* Mg$_2$HfTaN$_4$ (P2/m): MS-PBEl density of states within about 0.2 eV of the Fermi level 0.193 states/eV per atom